First-principles data

1. TiPd2Au4 (space group C2/m): HSE06 hybrid DFT (remark: doubtful: it includes the strain energy of another functional's geometry) formation energy -0.36 eV/atom
2. MgFe3O4 (space group Pm-3m): LAK DOS within ~0.4 eV of EF 0.600 states/eV per atom, spin polarization near EF -99.97 %, largest single-site spin moment (m_max) 3.690 μ_B
3. Mg2Zr2Ti intermetallic (space group I4/mmm, no. 139), (110) slab, film thickness 4.3 Å: HSE06 hybrid DFT (remark: doubtful: it includes the strain energy of another functional's geometry) surface energy γ 1.33 J/m²
4. Nb2B3 (space group C2/c), Hf substituting for Nb (12-fold site), 1 in 20: SOGGA DOS within ~0.4 eV of EF 0.281 states/eV per atom